First-principles data

Ti3SiN (space group Cmcm), dilute Al solute; r2SCAN (remark: it replaces Si); heat of solution ΔH_sol at the solubility limit 0.12 eV; ΔV 3.2 Å³ per solute atom
Ag2BeGeSe4 (space group I-4, tetragonal), Be_Ge; r2SCAN with HSE06 band edges (remark: further charges may be stable); number of unpaired electrons in the 0 charge state 0.00; number of unpaired electrons in the -1 charge state 1; number of unpaired electrons in the -2 charge state 0.00
PdBrCl (space group P21/c, monoclinic); r2SCAN+rVV10; nearest-neighbour bond length d(Pd–Cl) 2.34 Å; nearest-neighbour bond length d(Pd–Br) 2.44 Å
monoclinic Ba2BiTaO6, (111) surface plane, outermost layer O, subsurface O and O, from the bulk band edges; HSE06; ionization energy 5.34 eV
AlTaO4 (space group I41md), Ti on Ta's site; r2SCAN with HSE06 band edges (remark: further charges may be stable); number of unpaired electrons in the 0 charge state 1; number of unpaired electrons in the -1 charge state 0.00; number of unpaired electrons in the -2 charge state 1
MgCd7Te8 (space group F-43m, cubic), neutral V_Cd, 4b site (0.5, 0.5, 0.5), under Cd-rich conditions; r2SCAN+rVV10; formation enthalpy 2.86 eV
C14H11LiO4 (space group P-1, triclinic), Cl_O, 2i site at (0.34, 0.28, 0.1); r2SCAN+rVV10 with HSE06 band edges; trap level Et − Ev (+1/0) 2.69 eV; trap depth Ec − Et (+1/0) 1.75 eV; trap level Et − Ev (0/-1) 4.32 eV; trap depth Ec − Et (0/-1) 0.12 eV
sulvanite-type Cu3VTe4 (space group P-43m, cubic), Vac_Te; r2SCAN+rVV10 with HSE06 band edges; trap level Et − Ev (+1/0) 0.64 eV; trap depth Ec − Et (+1/0) 0.46 eV
molybdenite (MoS2) (space group P63/mmc, hexagonal), Ti_Mo; HSE06; trap level Et − Ev (0/-1) 0.17 eV; trap depth Ec − Et (0/-1) 1.26 eV; trap level Et − Ev (-1/-2) 0.61 eV; trap depth Ec − Et (-1/-2) 0.82 eV
K2NiF4-type Ba2RuO4; r2SCAN; nearest-neighbour bond length d(Ru–O) 2.00 Å; nearest-neighbour bond length d(Ba–O) 2.70 Å
NaLuS2 (space group R-3m, rhombohedral), Mg_Lu, at the allowed chemical potentials that minimize its formation energy; r2SCAN with HSE06 band edges; defect formation energy at the valence band maximum (q = +1) 0.78 eV; defect formation energy at the valence band maximum (q = 0) 0.98 eV; defect formation energy at the valence band maximum (q = -1) 1.39 eV
Ca2TiO4 (space group Pnma), Cl on O's site, site 8d at 0.16 0.54 0.28; HSE06; trap level Et − Ev (+1/0) 4.22 eV; trap depth Ec − Et (+1/0) 1.61 eV; trap level Et − Ev (0/-1) 5.64 eV; trap depth Ec − Et (0/-1) 0.19 eV
Ag2MgSnS4 (space group P-42m, tetragonal), N_S, at the allowed chemical potentials that minimize its formation energy; r2SCAN with HSE06 band edges; formation energy (EF = Eg/2) 3.44 eV
MgP2 (space group P43212, tetragonal), (001) surface plane, outermost layer Mg, subsurface P, from the bulk band edges; HSE06; EA 2.90 eV
MgSc2S4 thiospinel, F_S; HSE06; trap level Et − Ev (+1/0) 2.59 eV; trap depth Ec − Et (+1/0) 0.04 eV
MgSn2O3 (space group Pnma), Co on Mg's site; r2SCAN with HSE06 band edges; number of unpaired electrons in the 0 charge state 3; number of unpaired electrons in the -1 charge state 2